DFT results

PBEsol predicts that CoO2Pt delafossite (under an applied pressure of 1.5 GPa) (remark: doubtful) has an electronic density of states near the Fermi level (within about 0.2 eV) of 0.190 states/eV per atom, a Drude ħω_p (c-axis component) of 0.216 eV and a ρλ along the c-axis of 6071 10⁻¹⁶ Ω m².